With DFT (r2SCAN), we obtain for Mg solute at the bcc Mo Σ7 (321)[-111] STGB (substitutional solute on the Mo site, 5.38 atoms nm⁻²) (remark: the solute changed the boundary's structure) a d_min(Mg-Mg) of 2.73 Å, a minimum Mg–Mo separation of 2.78 Å, a Bader charge of the Mg solute of 1.52 e and a normal expansion relative to the clean grain boundary of 0.11 Å.